With PBEsol ΔSCF on r2SCAN+rVV10 geometries, we obtain for a surface Hf atom (bonded to 6 O, and to N of the adsorbate; 1.0 Å below the adsorbate-free surface's top heavy atom) beside reacted Hf(NMe2)4 (turned into C8H25HfN4 (with H from the slab, on Hf and O)) on hydroxylated m-HfO2(001) at a bridging OH coverage of 7.6 nm⁻² (adsorption density 0.95 nm⁻²) (remark: its lab check passed, but had no case like this; other products may be lower; less sure for a transition metal in a compound) a ΔE_B(Hf 4f7/2) relative to the substrate line of 0.03 eV.